octafluorocyclobutane adsorbed on bare In0.5Ga0.5As(110) (not dissociated, surface concentration 0.69E14 cm-2) was studied in r²SCAN+rVV10 (remark: the alloy is an ordered stand-in), where its smallest interatomic distance between non-bonded adsorbate F and surface In atoms equals 2.87 Å and its largest C-F bond length change upon adsorption equals -0.013 Å.

Within HISS, interstitial oxygen near the interface between amorphous SiO$_2$ and the underlying amorphous InGaZnO$_4$ (4.7 Å into the amorphous InGaZnO4 from interface 1, bonded to 1 Ga + 1 In + 1 O at charge +2, bonded to 2 Ga + 2 In at charge -2, Fermi level at the VBM of amorphous InGaZnO4, against O2 molecules) (remark: one site in one model; the defect moves or rebonds away from this site; not checked against measurements) is found to have a formation energy of the defect with charge q = 0 of 0.98 eV.

Zr/1H-MoTe$_2$ monolayer with one upper-face Te monovacancy (one Zr atom, no substrate) (deposited from above, final relaxed position, 62 atoms in the periodic sheet) was studied in r²SCAN+rVV10, where its HOMO energy relative to the vacuum level on the atom's side equals -4.76 eV and its ε$_{LUMO}$ relative to E$_{vac}$ on the atom's side equals -3.74 eV.

A complex of Hf at the Al position and Hf at the Al position in aluminum nitride (most stable configuration of each charge state) was studied in HSE06 hybrid DFT (remark: not checked against measurements), where its lowest principal value of the force dipole tensor at defect charge q = +1, Fermi level at the top of the valence band (positive when it dilates the crystal) equals 20.3 eV, its median eigenvalue of P$_{ij}$ for q = +1 and E$_F$ = E$_v$ (positive = lattice expansion) equals 23.1 eV and its largest principal elastic dipole component, q = +1, Fermi level referenced to and set at the VBM (positive sign for lattice dilation) equals 24.7 eV.